Simulation summary

With r²SCAN with half a core hole, we obtain for an O atom (neighbours Ga at 1.91 Å (which has 5 O), Zn at 2.11 Å (4 O), In at 2.12 Å (6 O), In at 2.44 Å (6 O)) in a-InGaZnO4 (quenched sample no. 7, free of defects, convolved with a 1 eV broadening function, energies calibrated on the observed peak of ZnO) (remark: such values missed their lab check; a learned potential made the glass) an onset energy of the oxygen K-edge NEXAFS spectrum at the 0.25 Mb level of 531.79 eV, an O K-edge XAS centroid (528–548 eV) of 538.40 eV, a location of the 1st of 2 maxima in the O K-edge absorption cross-section of 536.5 eV and an O K-edge NEXAFS peak energy (2nd peak out of 2) of 544.6 eV.